Calculated properties

## Bi2S3 (R-3c), +1.6% uniaxial strain along [0001]
SOGGA results
remark: without LO-TO splitting
highest optical phonon frequency at Γ: 286 cm⁻¹

## calcium cadmium copper oxide CaCdCu4O6 (Pmm2, #25), (100) biaxial strain, ε = +3%
PET-OMAD-S (machine-learned potential) results
lowest optical phonon frequency at Γ (imaginary shown as negative): 65.34 cm⁻¹

## Pb1 Se6 Si2 Sn1 (P312, #149)
r²SCAN results
remark: doubtful: the gap is so narrow that the bands may be inverted
directionally averaged hole effective mass (harmonic mean): 1.139 m_e

## Li1 Na2 Sb1 Se4 (I-4, #82)
r²SCAN results
static ε_r: 17.8